First-principles data

| Crystal | Case | Functional | Strain energy [meV/atom] | Average of the two in-plane principal stresses (tension taken as positive) [GPa] |
|---|---|---|---|---|
| La2Ti2O7 pyrochlore | biaxially strained by -1% in the (001) plane | PBEsol | 2.526 | -3.242 |